interstitial H at the coincidence interface of NiAl(110) with N-terminated wurtzite AlN(000-1), one solute atom per 0.93 nm², matched at 8:11 surface cells, rotated by 12.4°, AlN strained by 3.7% and -2.7%; DFT (r2SCAN) (remark: not checked against measurements; an idealized interface, with no sites tried inside the AlN; the conductor would break within itself first; includes a transfer of charge that parted faces wouldn't have); free-surface segregation energy from an interstitial site in bulk NiAl (negative if bound), solute on the AlN fracture surface -3.22 eV